V_O near the SiO$_2$/Si$_{0.75}$Ge$_{0.25}$(110) interface, Si$_{0.75}$Ge$_{0.25}$ strained to Si, at a depth of 0.6 Å in amorphous SiO$_2$ from interface 2, 2-fold coordinated by Si by TASK (remark: one site in one model; one charge is only metastable; not converged with the cell's size; the same calculation in HSE06 missed its lab check) => defect transition level (+2/+1) above E$_V$ of Si$_{0.75}$Ge$_{0.25}$ -0.46 eV, defect transition level (+2/0) above E$_V$ of Si$_{0.75}$Ge$_{0.25}$ -1.75 eV